According to MACE-MPA-0 (machine-learned potential), intermetallic TiCo₂Al₃ (space group P4/mmm) has a bulk modulus K of 170 GPa.
According to PET-OMat-S (machine-learned potential), Ni₄Hf₃Ge₂Si₂ (space group Immm) has a bulk modulus K of 162 GPa.